Simulation summary

We ran r2SCAN+rVV10 on an O vacancy near the interface of amorphous HfO2 on monolayer WSe2 (6.3 Å into the amorphous HfO2 from interface 2, at a site bonded to 3 Hf) (remark: one site in one model; shallow levels aren't counted; the defect moves or rebonds away from this site; a lower structure may be missing) and found that its energetically favored charge state across the whole bandgap of monolayer (ML) WSe$_2$ is 2 e.